formula  case  functional  remark  result
amorphous SiO2 slab carrying 4.1 F atoms per nm² of surface  etch step (*O)SiF3 + COF2(g) → *OCOF + SiF4(g) (COF2 breaking the last Si-O back bond; once the site has reacted with 2 HF), at the silicon atom originally bound to fluorine at 1.56, 1.57 and 1.57 Å and to oxygen at 1.60 Å, with the 1.60 Å bond being cleaved, 1.45 nm² slab model  transition-state theory on rev-vdW-DF2//r2SCAN+rVV10  r2SCAN+rVV10 missed its lab check on barriers; one patch of a glass that a learned potential made; one site of one small amorphous model; the surface is metastable, as it has a lower form  log10 of the forward rate per vacant site (s⁻¹) from the gas at a reactant partial pressure of 1 Torr and 25 °C -33.8; log10 of the forward rate per vacant site (s⁻¹) from the gas at a reactant partial pressure of 1 Torr and 250 °C -19.5; log10 of the forward rate per vacant site (s⁻¹) from the gas at a reactant partial pressure of 1 Torr and 600 °C -11.8; log10 k (k in s⁻¹, reaction from the adsorbed state, 25 °C) -27.3; log10 k (k in s⁻¹, reaction from the adsorbed state, 250 °C) -11.3; log10 k (k in s⁻¹, reaction from the adsorbed state, 600 °C) -2.8
H-covered GaN(000-1)  reaction GaCl(g) + H* → GaHCl* (insertion in a surface bond) at a surface N atom, H on three top atoms in four, 1.05 nm² cell  transition-state theory on r2SCAN+rVV10  not checked against measurements  log10 of the rate in s⁻¹ per unoccupied site for gas-phase reactant at 1 Torr crossing the barrier at 700 °C 1.8; log10 of the rate in s⁻¹ per unoccupied site for gas-phase reactant at 1 Torr crossing the barrier at 900 °C 2.0; log10 of the rate in s⁻¹ per unoccupied site for gas-phase reactant at 1 Torr crossing the barrier at 1100 °C 2.2; log10 of the surface reaction rate constant in s⁻¹, starting from the adsorbed state, at 700 °C 4.5; log10 of the surface reaction rate constant in s⁻¹, starting from the adsorbed state, at 900 °C 5.9; log10 of the surface reaction rate constant in s⁻¹, starting from the adsorbed state, at 1100 °C 7.0
β-Si3N4(0001) at surface densities of 6.0 Cl nm⁻² and 6.0 NH nm⁻²  etch step (*N)2(*NH)SiCl + HF(g) → (*N)(*NH)SiClF + *NH (HF breaking the Si-N back bond (to *N)), 1.50 nm² slab model  transition-state theory on RPBE//r2SCAN+rVV10  r2SCAN+rVV10 missed its lab check on barriers; a higher saddle may lie on the way  log10 of the forward rate per vacant site (s⁻¹) from the gas at a reactant partial pressure of 1 Torr and 25 °C -33.3; log10 of the forward rate per vacant site (s⁻¹) from the gas at a reactant partial pressure of 1 Torr and 250 °C -18.0; log10 of the forward rate per vacant site (s⁻¹) from the gas at a reactant partial pressure of 1 Torr and 600 °C -9.9
Ge(100)-(2×1), with one H on each dimer atom  reaction Ge-H* + AlCl3 → Ge-Cl* + AlHCl2 (ligand's swap with surface hydrogen), 1.28 nm² cell  transition-state theory on RPBE//r2SCAN+rVV10  not checked against measurements  log10 of the rate in s⁻¹ per unoccupied site for gas-phase reactant at 1 Torr crossing the barrier at 100 °C -9.3; log10 of the rate in s⁻¹ per unoccupied site for gas-phase reactant at 1 Torr crossing the barrier at 200 °C -7.0; log10 of the rate in s⁻¹ per unoccupied site for gas-phase reactant at 1 Torr crossing the barrier at 300 °C -5.5; log10 of the rate in s⁻¹ per unoccupied site for gas-phase reactant at 1 Torr crossing the barrier at 400 °C -4.5
hydroxylated wurtzite ZnO(0001), with 5.6 bridging OH per nm²  reaction O-ZnMe* + H2O → O-Zn(OH)* + CH4 (co-reactant's ligand exchange; following O-H* + ZnMe2 → O-ZnMe* + CH4; the grafted Zn is bonded to one O and one OH of the surface), 1.08 nm² cell  transition-state theory on RPBE//r2SCAN+rVV10  r2SCAN+rVV10 missed its lab check on barriers; a lower path may exist; the barrier may be largely the molecule's release from another site; the polar slab has an unscreened field  log10 of the rate in s⁻¹ per unoccupied site for gas-phase reactant at 1 Torr crossing the barrier at 200 °C -7.2; log10 of the rate in s⁻¹ per unoccupied site for gas-phase reactant at 1 Torr crossing the barrier at 300 °C -5.8; log10 of the rate in s⁻¹ per unoccupied site for gas-phase reactant at 1 Torr crossing the barrier at 400 °C -4.7; log10 of the surface reaction rate constant in s⁻¹, starting from the adsorbed state, at 100 °C -4.9; log10 of the surface reaction rate constant in s⁻¹, starting from the adsorbed state, at 200 °C -1.2; log10 of the surface reaction rate constant in s⁻¹, starting from the adsorbed state, at 300 °C 1.3
4H-SiC(0001), with one H on each top Si atom  etch step (*C)3Si• + NF3(g) → (*C)3SiF + NF2(g) (the dangling bond taking F from NF3), 0.98 nm² cell  transition-state theory on RPBE//r2SCAN+rVV10  r2SCAN+rVV10 missed its lab check on barriers; on the hexagonally stacked one of this polytype's two terraces; semilocal DFT tends to lower or remove radicals' barriers  log10 of the forward rate per vacant site (s⁻¹) from the gas at a reactant partial pressure of 1 Torr and 25 °C -0.1; log10 of the forward rate per vacant site (s⁻¹) from the gas at a reactant partial pressure of 1 Torr and 250 °C 1.2; log10 of the forward rate per vacant site (s⁻¹) from the gas at a reactant partial pressure of 1 Torr and 600 °C 2.1
bare In0.5Ga0.5As(110)  etch step *GaCl + HCl(g) → *GaCl-Cl + H (on 1 As), where Cl is shared with In (HCl splitting its H-Cl bond; once the site has reacted with 1 HCl), 1.46 nm² cell  transition-state theory on rev-vdW-DF2//r2SCAN+rVV10  not checked against measurements; a barrierless path may exist; the alloy is an ordered stand-in; the molecule first splits at other atoms  log10 of the forward rate per vacant site (s⁻¹) from the gas at a reactant partial pressure of 1 Torr and 600 °C 4.8; log10 of the first-order rate constant in s⁻¹ for crossing the barrier, starting from an intermediate, at 25 °C 5.2; log10 of the first-order rate constant in s⁻¹ for crossing the barrier, starting from an intermediate, at 250 °C 8.4; log10 of the first-order rate constant in s⁻¹ for crossing the barrier, starting from an intermediate, at 600 °C 10.1
Si(110), with one H on each top Si atom  etch step H2O2(g) → H2O (near the surface, with no covalent bond to it) + O (on the site's own Si and its neighbour Si), with the surface's Si-Si parted (the first reaction of H2O2 near the Si-Si back bond of (*Si)(*SiH)2SiF), 1.25 nm² cell  transition-state theory on r2SCAN+rVV10  this method missed its lab check on barriers; a structure isn't fully relaxed; another bond may react more easily  log10 of the forward rate per vacant site (s⁻¹) from the gas at a reactant partial pressure of 1 Torr and 25 °C -3.0; log10 of the forward rate per vacant site (s⁻¹) from the gas at a reactant partial pressure of 1 Torr and 250 °C -0.7; log10 of the forward rate per vacant site (s⁻¹) from the gas at a reactant partial pressure of 1 Torr and 600 °C 0.7; log10 k (k in s⁻¹, reaction from the adsorbed state, 25 °C) 2.7; log10 k (k in s⁻¹, reaction from the adsorbed state, 250 °C) 6.7; log10 k (k in s⁻¹, reaction from the adsorbed state, 600 °C) 8.9
adsorbate-free amorphous Al2O3  etch step CCl4(g) → CCl3 (near the surface, with no covalent bond to it) + Cl (on 1 Al), with the surface's Al-O formed, where the CCl3 is held as a cation (CCl4 breaking its C-Cl bond), 1.11 nm² slab model  transition-state theory on RPBE//r2SCAN+rVV10  not checked against measurements; one patch of a glass that a learned potential made  log10 of the forward rate per vacant site (s⁻¹) from the gas at a reactant partial pressure of 1 Torr and 250 °C -6.0; log10 of the forward rate per vacant site (s⁻¹) from the gas at a reactant partial pressure of 1 Torr and 600 °C -2.9
otherwise bare InAs(110)  reaction H2(g) + Cl* → H* + HCl(g) (exchange with a surface group; the molecule's H atom bonds to the surface group's Cl atom, and the rest of the molecule stays on the surface) at a surface In atom, adjacent As-H group, surface supercell of 1.57 nm²  transition-state theory on rev-vdW-DF2//r2SCAN+rVV10  not checked against measurements; a lower path may exist  log10 of the rate in s⁻¹ per unoccupied site for gas-phase reactant at 1 Torr crossing the barrier at 400 °C -7.5; log10 of the rate in s⁻¹ per unoccupied site for gas-phase reactant at 1 Torr crossing the barrier at 550 °C -5.5; log10 of the rate in s⁻¹ per unoccupied site for gas-phase reactant at 1 Torr crossing the barrier at 700 °C -4.0
AlN(0001) surface with spectator H adatoms away from the reaction site  reaction GeH4(g) + NH2* → NH(GeH3)* + H2(g) (exchange with a surface group; the two bonds swap partners) at a surface Al atom, fractional H surface coverage 0.75, Al-H at a neighbouring site, slab supercell with 1.00 nm² surface area per side  transition-state theory on ωB97M-V//r2SCAN+rVV10  not checked against measurements; a higher saddle may lie on the way; a lower path may exist; the surface rearranged as it relaxed  log10 of the rate in s⁻¹ per unoccupied site for gas-phase reactant at 1 Torr crossing the barrier at 1100 °C -6.5; log10 of the rate in s⁻¹ per unoccupied site for gas-phase reactant at 1 Torr crossing the barrier at 1350 °C -4.8; log10 of the rate in s⁻¹ per unoccupied site for gas-phase reactant at 1 Torr crossing the barrier at 1600 °C -3.6; log10 of the surface reaction rate constant in s⁻¹, starting from the adsorbed state, at 1100 °C -0.7; log10 of the surface reaction rate constant in s⁻¹, starting from the adsorbed state, at 1350 °C 1.3; log10 of the surface reaction rate constant in s⁻¹, starting from the adsorbed state, at 1600 °C 2.8
clean InP(110)  reaction SiH4(g) → SiH3* + H* (dissociative adsorption; SiH3 goes to the P atom and H to the In atom) at two top atoms that face each other across a trough (bare In and bare P), 1.47 nm² cell  transition-state theory on HSE06-D3(BJ)//r2SCAN+rVV10  r2SCAN+rVV10 missed its lab check on barriers  log10 of the gas-surface reaction rate per available site (s⁻¹) at a reactant partial pressure of 1 Torr and 400 °C 2.8; log10 of the gas-surface reaction rate per available site (s⁻¹) at a reactant partial pressure of 1 Torr and 550 °C 2.7; log10 of the gas-surface reaction rate per available site (s⁻¹) at a reactant partial pressure of 1 Torr and 700 °C 2.7; base-10 logarithm of the forward reaction rate constant (s⁻¹) from the adsorbed complex at 400 °C 8.6; base-10 logarithm of the forward reaction rate constant (s⁻¹) from the adsorbed complex at 550 °C 9.0; base-10 logarithm of the forward reaction rate constant (s⁻¹) from the adsorbed complex at 700 °C 9.2
clean rutile-type SnO2(110)  etch step *SnF + HF(g) → *SnF-F + H (on 1 O) (HF splitting its H-F bond; once the site has reacted with 1 HF), 1.29 nm² slab model  transition-state theory on RPBE//r2SCAN+rVV10  not checked against measurements; a barrierless path may exist; a higher saddle may lie on the way; sensitive to the slab's thickness  log10 of the forward rate per vacant site (s⁻¹) from the gas at a reactant partial pressure of 1 Torr and 250 °C -0.1; log10 of the forward rate per vacant site (s⁻¹) from the gas at a reactant partial pressure of 1 Torr and 600 °C 0.8; log10 k (k in s⁻¹, reaction from the adsorbed state, 25 °C) -0.4; log10 k (k in s⁻¹, reaction from the adsorbed state, 250 °C) 5.3; log10 k (k in s⁻¹, reaction from the adsorbed state, 600 °C) 8.4
clean InSb (110) facet  reaction H2S(g) → SH* + H* (dissociative adsorption; SH goes to the In atom and H to the Sb atom) at two bonded surface atoms (bare In and bare Sb), lateral cell area of 1.80 nm²  transition-state theory on ωB97M-V//r2SCAN+rVV10  r2SCAN+rVV10 missed its lab check on barriers  log10 of the rate in s⁻¹ per unoccupied site for gas-phase reactant at 1 Torr crossing the barrier at 300 °C -2.9; log10 of the rate in s⁻¹ per unoccupied site for gas-phase reactant at 1 Torr crossing the barrier at 400 °C -2.0; log10 of the rate in s⁻¹ per unoccupied site for gas-phase reactant at 1 Torr crossing the barrier at 500 °C -1.4; log10 of the surface reaction rate constant in s⁻¹, starting from the adsorbed state, at 300 °C 2.0; log10 of the surface reaction rate constant in s⁻¹, starting from the adsorbed state, at 400 °C 3.6; log10 of the surface reaction rate constant in s⁻¹, starting from the adsorbed state, at 500 °C 4.8
zinc-blende ZnS(110), with one H2S for each top Zn, a third of them split into SH and H  reaction S-H* + TiCl4 → S-TiCl3* + HCl (first ligand exchange), 1.22 nm² cell  transition-state theory on RPBE//r2SCAN+rVV10  r2SCAN+rVV10 missed its lab check on barriers; the reference surface relaxed to a lower form  log10 of the rate in s⁻¹ per unoccupied site for gas-phase reactant at 1 Torr crossing the barrier at 100 °C -15.3; log10 of the rate in s⁻¹ per unoccupied site for gas-phase reactant at 1 Torr crossing the barrier at 200 °C -12.0; log10 of the rate in s⁻¹ per unoccupied site for gas-phase reactant at 1 Torr crossing the barrier at 300 °C -9.7; log10 of the rate in s⁻¹ per unoccupied site for gas-phase reactant at 1 Torr crossing the barrier at 400 °C -8.1
Si0.5Ge0.5(100):OH,H with OH bonded to each dimer Si and H to each dimer Ge, on alternate sides of the row  reaction O-H* + TiCl4 → O-TiCl3* + HCl (first ligand exchange), lateral cell area of 1.22 nm²  transition-state theory on HSE06-D3(BJ)//r2SCAN+rVV10 with a CCSD(T) cluster correction  r2SCAN+rVV10 missed its lab check on barriers; one random arrangement of the alloy  log10 of the rate in s⁻¹ per unoccupied site for gas-phase reactant at 1 Torr crossing the barrier at 400 °C 4.1; log10 of the surface reaction rate constant in s⁻¹, starting from the adsorbed state, at 100 °C 5.6; log10 of the surface reaction rate constant in s⁻¹, starting from the adsorbed state, at 200 °C 7.2; log10 of the surface reaction rate constant in s⁻¹, starting from the adsorbed state, at 300 °C 8.2; log10 of the surface reaction rate constant in s⁻¹, starting from the adsorbed state, at 400 °C 8.9
clean InN(0001) 2x2, In adatom model  reaction Si2H6(g) → SiH3* + SiH3* (dissociative adsorption; SiH3 goes to the In adatom and SiH3 to the In rest atom) at an adatom and the nearest rest atom (bare In and bare In), lateral cell area of 1.30 nm²  transition-state theory on HSE06-D3(BJ)//r2SCAN+rVV10  r2SCAN+rVV10 missed its lab check on barriers; a lower path may exist; its electronic state is in doubt  log10 of the rate in s⁻¹ per unoccupied site for gas-phase reactant at 1 Torr crossing the barrier at 400 °C 0.3; log10 of the rate in s⁻¹ per unoccupied site for gas-phase reactant at 1 Torr crossing the barrier at 550 °C 0.8; log10 of the rate in s⁻¹ per unoccupied site for gas-phase reactant at 1 Torr crossing the barrier at 700 °C 1.1
2×1 reconstruction of the clean Ge(001) surface  reaction SiHCl3(g) → SiCl3* + H* (dissociative adsorption; SiCl3 goes to the Sn atom and H to the Ge atom) at the two atoms of one dimer (bare Ge and bare Sn), lateral cell area of 2.56 nm²  transition-state theory on r2SCAN+rVV10  this method missed its lab check on barriers  log10 of the rate in s⁻¹ per unoccupied site for gas-phase reactant at 1 Torr crossing the barrier at 300 °C -2.3; log10 of the rate in s⁻¹ per unoccupied site for gas-phase reactant at 1 Torr crossing the barrier at 400 °C -1.8; log10 of the rate in s⁻¹ per unoccupied site for gas-phase reactant at 1 Torr crossing the barrier at 500 °C -1.4; log10 of the surface reaction rate constant in s⁻¹, starting from the adsorbed state, at 300 °C 5.2; log10 of the surface reaction rate constant in s⁻¹, starting from the adsorbed state, at 400 °C 6.2; log10 of the surface reaction rate constant in s⁻¹, starting from the adsorbed state, at 500 °C 6.9
clean Cu(110)  reaction NH3 → NH2* + H* (dissociative adsorption), lateral cell area of 1.08 nm²  transition-state theory on rev-vdW-DF2//r2SCAN+rVV10  r2SCAN+rVV10 missed its lab check on barriers  log10 of the rate in s⁻¹ per unoccupied site for gas-phase reactant at 1 Torr crossing the barrier at 200 °C -2.7; log10 of the rate in s⁻¹ per unoccupied site for gas-phase reactant at 1 Torr crossing the barrier at 300 °C -1.7; log10 of the rate in s⁻¹ per unoccupied site for gas-phase reactant at 1 Torr crossing the barrier at 400 °C -1.0; log10 of the surface reaction rate constant in s⁻¹, starting from the adsorbed state, at 100 °C -5.0; log10 of the surface reaction rate constant in s⁻¹, starting from the adsorbed state, at 200 °C -1.5; log10 of the surface reaction rate constant in s⁻¹, starting from the adsorbed state, at 300 °C 0.9
CuCl(110)  ligand transfer Cl* + HI → I* + HCl, which hands I to a top Cu atom (originally bonded to 3 Cl), 1.60 nm² cell  transition-state theory on r2SCAN+rVV10  this method missed its lab check on barriers; a lower path may exist; the whole slab distorted, so it may not be the real surface  base-10 logarithm of the forward rate per unoccupied site in s⁻¹, from the gas at 1 Torr, 150 °C 4.2; base-10 logarithm of the forward rate per unoccupied site in s⁻¹, from the gas at 1 Torr, 250 °C 3.7; base-10 logarithm of the forward rate per unoccupied site in s⁻¹, from the gas at 1 Torr, 350 °C 3.4; log10 of the surface reaction rate constant in s⁻¹ at 150 °C, from the adsorbed state 9.3; log10 of the surface reaction rate constant in s⁻¹ at 250 °C, from the adsorbed state 9.7; log10 of the surface reaction rate constant in s⁻¹ at 350 °C, from the adsorbed state 10.1
HfF4(100)  ligand transfer F* + WCl6 → Cl* + WFCl5, which hands Cl to a top Hf atom (originally bonded to 6 F), 1.52 nm² cell  transition-state theory on r2SCAN+rVV10  this method missed its lab check on barriers  base-10 logarithm of the forward rate per unoccupied site in s⁻¹, from the gas at 1 Torr, 150 °C 0.2; base-10 logarithm of the forward rate per unoccupied site in s⁻¹, from the gas at 1 Torr, 250 °C 0.2; base-10 logarithm of the forward rate per unoccupied site in s⁻¹, from the gas at 1 Torr, 350 °C 0.2; log10 of the surface reaction rate constant in s⁻¹ at 150 °C, from the adsorbed state 2.6; log10 of the surface reaction rate constant in s⁻¹ at 250 °C, from the adsorbed state 4.5; log10 of the surface reaction rate constant in s⁻¹ at 350 °C, from the adsorbed state 5.7
fluorinated monoclinic ZrO2(-111), with 18.0 F per nm²  ligand transfer F* + SiHCl(CH3)2 → H* + SiFCl(CH3)2, which hands H to a top Zr atom (originally bonded to 5 F and 3 O), 1.33 nm² cell  transition-state theory on rev-vdW-DF2//r2SCAN+rVV10  r2SCAN+rVV10 missed its lab check on barriers; the products lie above the transition state; the starting site has a lower form; the surface is metastable, as it has a lower form  base-10 logarithm of the forward rate per unoccupied site in s⁻¹, from the gas at 1 Torr, 150 °C -8.1; base-10 logarithm of the forward rate per unoccupied site in s⁻¹, from the gas at 1 Torr, 250 °C -6.7; base-10 logarithm of the forward rate per unoccupied site in s⁻¹, from the gas at 1 Torr, 350 °C -5.7; log10 of the surface reaction rate constant in s⁻¹ at 150 °C, from the adsorbed state -1.2; log10 of the surface reaction rate constant in s⁻¹ at 250 °C, from the adsorbed state 1.2; log10 of the surface reaction rate constant in s⁻¹ at 350 °C, from the adsorbed state 2.9
α-AlF3(01-12) with a single AlF3 ad-unit  ligand transfer F* + BCl3 → Cl* + BFCl2, which hands Cl to the added Al atom (originally bonded to 5 F; already with 1 Cl in place of as many F), A = 1.92 nm² per surface cell  transition-state theory on rev-vdW-DF2//r2SCAN+rVV10  r2SCAN+rVV10 missed its lab check on barriers; a higher saddle may lie on the way; the barrier may be largely the molecule's release from another site; the saddle may be that of another motion  base-10 logarithm of the forward rate per unoccupied site in s⁻¹, from the gas at 1 Torr, 150 °C -4.4; base-10 logarithm of the forward rate per unoccupied site in s⁻¹, from the gas at 1 Torr, 250 °C -3.3; base-10 logarithm of the forward rate per unoccupied site in s⁻¹, from the gas at 1 Torr, 350 °C -2.4; log10 of the surface reaction rate constant in s⁻¹ at 150 °C, from the adsorbed state -1.2; log10 of the surface reaction rate constant in s⁻¹ at 250 °C, from the adsorbed state 1.7; log10 of the surface reaction rate constant in s⁻¹ at 350 °C, from the adsorbed state 3.6